According to SevenNet-l3i5 (machine-learned potential), V4SnC2Se [P-6m2] has a Hill-averaged shear modulus GH of 55.31 GPa, an isotropic Young's modulus in the Voigt–Reuss–Hill (VRH) scheme of 148.8 GPa, a C11 of 224.3 GPa, a C12 of 123.0 GPa, a C13 of 125.1 GPa and a C33 of 244.9 GPa.